Simulation summary

Formula; Space group; System; Theory; Result
Mg2ZnO3; Pmmm; at 6 GPa; GW (G₀W₀@PBE); computed band gap 4.7 eV
TiWVC₂; R3m; +1.2% biaxial strain in the (0001) plane; r2SCAN meta-GGA; volume 11 Å³/atom